Computed values

Calculations on the reaction [C6H6N]* + HfCl4 → Cl* + [C6H6N]HfCl3 at a full inhibitor layer of aniline (bound by aniline + OH* → C6H6N* + H2O; 4.6 per nm²) on hydroxyl-covered (-111) face of monoclinic-phase HfO₂ with 2.3 singly coordinated and 2.3 bridging OH species per nm² (1.31 nm² cell) with optB88-vdW//r2SCAN+rVV10 (remark: not checked against measurements; a higher saddle may lie on the way; an unconfirmed saddle) yield an apparent barrier (transition state vs. separated reactants) of 2.50 eV and an activation energy from the adsorbed state of 2.96 eV. Calculations on the reaction [C6H6N]* + RuCpEt(CO)2 → Et* + [C6H6N]Ru(C5H5)(CO)2 (RuCpEt(CO)2 = dicarbonyl(cyclopentadienyl)(ethyl)ruthenium) at a full inhibitor layer of aniline (bound by aniline → C6H6N* + ½ H2; 5.4 per nm²) on bare copper(111) (1.48 nm² cell) with optB88-vdW//r2SCAN+rVV10 (remark: not checked against measurements; a surface atom is drawn up, over an unknown barrier; an inhibitor lifts off the surface, over an unknown barrier; from a constrained structure, not a true saddle) yield an apparent barrier (transition state vs. separated reactants) of 2.48 eV and an activation energy from the adsorbed state of 3.11 eV. Calculations on the reaction Ru(acac)2(CO)2 → Ru(acac)(CO)2* + acac* (Ru(acac)2(CO)2 = bis(acetylacetonato)dicarbonylruthenium) at a full inhibitor layer of acetic acid (bound by AcOH → C2H3O2* + ½ H2; 7.6 per nm²), less one molecule per cell, on bare ruthenium(0001) (1.57 nm² cell) with rev-vdW-DF2//r2SCAN+rVV10 (remark: not checked against measurements; a surface atom is drawn up, over an unknown barrier; from a constrained structure, not a true saddle; its electronic state is in doubt) yield an apparent barrier (transition state vs. separated reactants) of 5.28 eV, an activation energy from the adsorbed state of 6.04 eV and a ΔETS, inhibited minus uninhibited surface, each at its best site of 8.01 eV. Calculations on the reaction [C8H18O3P]* + Ru(tmm)(CO)3 → [C8H18O3P]Ru(tmm)(CO)2* + CO (Ru(tmm)(CO)3 = tricarbonyl(trimethylenemethane)ruthenium) at a full inhibitor layer of octylphosphonic acid (bound by OctPO3H2 + OH* → PC8H18O3* + H2O; 4.1 per nm²) on OH-terminated amorphous SiO₂ (4.1 OH nm⁻²) (1.45 nm² cell) with rev-vdW-DF2//r2SCAN+rVV10 (remark: not checked against measurements; from a constrained structure, not a true saddle; one patch of a glass that a learned potential made; the slab has a lower form) yield an apparent barrier (transition state vs. separated reactants) of 4.00 eV and an activation energy from the adsorbed state of 4.50 eV. With r2SCAN+rVV10, we obtain for the reaction [C6H5N]H* + Al(iBu)3 → [C6H5N]Al(iBu)2* + isobutane (Al(iBu)3 = triisobutylaluminium) at a full inhibitor layer of aniline (bound by aniline → C6H6N* + ½ H2; 2.6 per nm²) on bare molybdenum(110) (1.54 nm² cell) (remark: not checked against measurements) an apparent barrier (transition state vs. separated reactants) of 0.00 eV, an activation energy from the adsorbed state of 1.14 eV, an energy of the adsorbed products relative to the separated reactants of -1.76 eV and a net reaction energy with reactants and products at infinite separation of -1.35 eV. Calculations on the reaction Hf(NMe2)4 → Hf(NMe2)3* + NMe2* (Hf(NMe2)4 = tetrakis(dimethylamido)hafnium) at a full inhibitor layer of aniline (bound by aniline → C6H6N* + ½ H2; 2.7 per nm²) on bare tungsten(110) (1.48 nm² cell) with r2SCAN+rVV10 (remark: not checked against measurements; the inhibitors move aside, over an unknown barrier) yield an apparent barrier (transition state vs. separated reactants) of 0.53 eV, an activation energy from the adsorbed state of 1.51 eV, a ΔETS, inhibited minus uninhibited surface, each at its best site of 4.12 eV and an energy of the adsorbed products relative to the separated reactants of -0.54 eV. With rev-vdW-DF2//r2SCAN+rVV10, we obtain for the reaction MoCl5 → MoCl4* + Cl* at a full inhibitor layer of phenylphosphonic acid (bound by PhPO3H2 → PC6H6O3* + ½ H2; 4.5 per nm²) on bare TiN(100) surface (1.78 nm² cell) (remark: not checked against measurements; the top may be a constrained point on the way into the layer) an apparent barrier (transition state vs. separated reactants) of 0.28 eV and a ΔETS, inhibited minus uninhibited surface, each at its best site of 5.11 eV.